Simulation summary

r²SCAN gives LuFe2 (P63/mmc) a density of 10.06 g/cm³, an energy above competing phases of 20 meV/atom, a cohesive energy of 4.60 eV/atom and a states at Fermi level of 0.97 per eV per atom.

GGA-PBE gives hexagonal Fe$_3$Sn$_2$Sb (P6/mmm) a density of 7.98 g/cm³, an energy above competing phases of 44 meV/atom, a cohesive energy of 3.92 eV/atom and a states at Fermi level of 0.69 per eV per atom.